formula; symmetry; case; method; result
MgScIr4; F-43m; -; DFT (r2SCAN); "Poisson's ratio (Hill) 0.332; polycrystalline longitudinal sound velocity 4.919 km/s; vt (polycrystal) 2.469 km/s; ΘD (elastic) 323.6 K"
LiCu3ZrTe4; P-43m; -; DFT (PBEsol); electron effective mass 0.89 m_0
Zn3As2; No. 164; lattice fixed to that of Zn3Sb2; DFT (r2SCAN); N(E) within ~0.2 eV of EF 0.229 states/eV per atom
FeCo4Pt; No. 191; +4.5% shear deformation between [0001] and [11-20]; DFT (r2SCAN); "spin polarisation near the Fermi level -65.28 %; largest atomic spin magnetic moment 3.075 μ_B; energy relative to the unstrained structure 0.579 meV atom⁻¹; shear stress -0.014 GPa"
CrCo2; No. 8; -; MEAM (force field); V/N 11.2 Å3/atom
Ti3Ni3GeSi2; No. 44; lattice fixed to that of Ti3Pt3GeSi2; hybrid DFT (HSE06); "strong-absorption edge at α = 10 × 10⁴ cm⁻¹ 1.482 eV; reflectivity R(λ = 589 nm) 55.16 %; n(589 nm) 5.091; extinction coefficient k at 589 nm 2.883; n(193 nm) 1.186; extinction coefficient k at 193 nm 2.309"
Na5NpO6; No. 12; +1.5% (100) biaxial strain; PET-OMat-S+D3(BJ) (machine-learned potential); "energy relative to the unstrained structure 2.189 meV atom⁻¹; average in-plane stress (tensile positive) 1.806 GPa"
ordered Sc0.6Ga0.4N; No. 119; -; DFT (PBEsol); V/N 13.0 Å3/atom